Pt<sub>3</sub>Si/amorphous Al<sub>2</sub>O<sub>3</sub> was studied in r²SCAN with HSE06 band edges (remark: a learned potential made the glass; doubtful), where its Φ<sub>Bp</sub> equals 3.32 eV.

IrSr/amorphous HfO<sub>2</sub> was studied in r²SCAN with HSE06 band edges (remark: a learned potential made the glass; doubtful), where its Φ<sub>Bp</sub> equals 4.56 eV.

Within r²SCAN with hybrid band edges, a 4H-SiC channel with an amorphous La<sub>0.6</sub>Si<sub>0.4</sub>O<sub>1.03</sub>N<sub>0.44</sub> dielectric (remark: a learned potential made the glass) is found to have a valence band offset (barrier for holes from the semiconductor into the insulator) of 0.498 eV.

RhTa/amorphous Al<sub>2</sub>O<sub>3</sub> was studied in r²SCAN with HSE06 band edges (remark: a learned potential made the glass; doubtful), where its Φ<sub>Bp</sub> equals 4.36 eV.

Ta/amorphous HfSiO<sub>4</sub> was studied in r²SCAN with HSE06 band edges (remark: a learned potential made the glass; doubtful), where its Φ<sub>Bp</sub> equals 4.68 eV.

Within r²SCAN with HSE06 band edges, Pt<sub>3</sub>Mg/amorphous ZrO<sub>2</sub> (remark: a learned potential made the glass; doubtful) is found to have a Φ<sub>Bp</sub> of 3.27 eV.

a film of WB<sub>2</sub>(10-12) (P6<sub>3</sub>/mmc) on PbS(100) (Fm-3m) was studied in r²SCAN+rVV10 with HSE06 band edges (remark: this method failed a lab check: a barrier's change between two metals on one substrate), where its Φ<sub>Bp</sub> equals 0.584 eV.

HfSb/amorphous HfO<sub>2</sub> was studied in r²SCAN with HSE06 band edges (remark: a learned potential made the glass; doubtful), where its Φ<sub>Bp</sub> equals 4.16 eV.

Within r²SCAN with hybrid band edges, a GaN channel with an amorphous ScTaO<sub>4</sub> dielectric (remark: a learned potential made the glass) is found to have a valence band offset (barrier for holes from the semiconductor into the insulator) of 1.01 eV.

Within r²SCAN with hybrid band edges, a 4H-SiC channel with an amorphous Si<sub>0.8</sub>Al<sub>0.2</sub>O<sub>0.76</sub>N<sub>0.76</sub> dielectric (remark: a learned potential made the glass) is found to have a valence band offset (barrier for holes from the semiconductor into the insulator) of 1.04 eV.

HfPt on amorphous SiO2 was studied in r²SCAN with HSE06 band edges (remark: a learned potential made the glass; doubtful), where its Φ<sub>Bp</sub> equals 5.23 eV.

Within r²SCAN with HSE06 band edges, Sb/amorphous SiO<sub>2</sub> (remark: a learned potential made the glass; doubtful) is found to have a Φ<sub>Bp</sub> of 5.14 eV.